Simulation summary

Compound	Case	Method	Remark	ΔBE(Hf 4f) vs. the interior mean of defect-free amorphous HfO2 [eV]	Initial-state (IS) core-level shift ΔEIS of Hf 4f, with the mean binding energy inside the defect-free amorphous HfO2 taken as zero [eV]	ΔBE(Hf 4f), final-state component, w.r.t. avg. BE inside defect-free a-HfO2 [eV]
a-HfO2 on a-SiO2	Hf atom (bonded to 6 O at 1.92 to 2.28 Å; 2.9 Å from the defect's centre; 0.4 Å into the amorphous HfO2 from the interface) at interstitial H (charge +1; 2.1 Å into the amorphous SiO2 from the interface) in a stack	PBEsol ΔSCF on HSE06 geometries	atoms' shifts narrowly missed their lab check; one small model of the interface; the frozen core made Hf's shifts 21% too large in test molecules	0.47	0.27	0.20